crystal	system	theory	length of the reacting Ir–O bond in the first reactant [Å]	Mayer bond order in reactant 1 of the Ir–O bond involved in the reaction	Ir Hirshfeld charge (first reactant) [e]	second reactant's reacting H–S bond length [Å]	H–S Mayer bond order in the second reactant (reacting bond)
Ir(acac)(CO)2 + CH3SH → Ir(CH3S)(CO)2 + Hacac (gas phase)	Hacac: acetylacetone (enol), acac: acetylacetonate	ωB97X-D3(BJ)	2.04	0.94	0.09	1.34	0.98